First-principles data

r²SCAN+rVV10 predicts that F-43m BN(110) on monolayer SnS2 (remark: an idealized interface; this method failed its lab check) has an inverse interface capacitance with frozen ions of 12.3 m²/F and an added equivalent oxide thickness with frozen ions of 4.2 Å.
r²SCAN+rVV10 gives a CaZrO3 (100) [Pnma]/Ir (100) [Fm-3m] stack (remark: an idealized interface; this method failed its lab check) an inverse interface capacitance with frozen ions of -1.0 m²/F and an added equivalent oxide thickness with frozen ions of -0.4 Å.
r²SCAN+rVV10 gives a LaAlO3 (110) [Pm-3m]/ZrN (100) [Fm-3m] stack (remark: carriers leaked into the film; an idealized interface; this method failed its lab check) an inverse interface capacitance with frozen ions of 1.4 m²/F and an added equivalent oxide thickness with frozen ions of 0.5 Å.
r²SCAN+rVV10 gives a PbZrO3 (001) [Pbam] (distorted by relaxation)/Pd (100) [Fm-3m] stack (remark: an idealized interface; this method failed its lab check) an inverse interface capacitance with frozen ions of -0.9 m²/F and an added equivalent oxide thickness with frozen ions of -0.3 Å.
r²SCAN+rVV10 predicts that a BN (0001) [P6_3/mmc]/Al (111) [Fm-3m] stack (remark: an idealized interface; this method failed its lab check) has an inverse interface capacitance with frozen ions of 4.6 m²/F and an added equivalent oxide thickness with frozen ions of 1.6 Å.
r²SCAN+rVV10 predicts that a ZrO2 (111) [Fm-3m]/1L HfS2 stack (remark: an idealized interface; this method failed its lab check) has an inverse interface capacitance with frozen ions of 7.0 m²/F and an added equivalent oxide thickness with frozen ions of 2.4 Å.
r²SCAN+rVV10 gives P4/nmm LaOBr(001) on Pm-3m NiAl(110) (remark: an idealized interface; this method failed its lab check) an inverse interface capacitance with frozen ions of 7.3 m²/F and an added equivalent oxide thickness with frozen ions of 2.5 Å.
r²SCAN+rVV10 gives a MgO (100) [Fm-3m]/Co (0001) [P6_3/mmc] stack (remark: an idealized interface; this method failed its lab check) an inverse interface capacitance with frozen ions of -1.3 m²/F and an added equivalent oxide thickness with frozen ions of -0.4 Å.
r²SCAN+rVV10 predicts that a BaZrO3 (110) [Pm-3m]/Cu (110) [Fm-3m] stack (remark: an idealized interface; this method failed its lab check) has an inverse interface capacitance with frozen ions of -0.8 m²/F and an added equivalent oxide thickness with frozen ions of -0.3 Å.
r²SCAN+rVV10 predicts that a SrZrO3 (010) [Pnma]/WN (10-10) [P-6m2] stack (remark: an idealized interface; this method failed its lab check) has an inverse interface capacitance with frozen ions of 1.8 m²/F and an added equivalent oxide thickness with frozen ions of 0.6 Å.
r²SCAN+rVV10 predicts that a HfZrO4 (001) [P2_1]/WSi2 (001) [I4/mmm] stack (remark: an idealized interface; this method failed its lab check) has an inverse interface capacitance with frozen ions of 0.1 m²/F and an added equivalent oxide thickness with frozen ions of 0.0 Å.
r²SCAN+rVV10 predicts that C2/c Y2SiO5(11-1) on Fm-3m Pd(111) (remark: an idealized interface; this method failed its lab check) has an inverse interface capacitance with frozen ions of 0.8 m²/F and an added equivalent oxide thickness with frozen ions of 0.3 Å.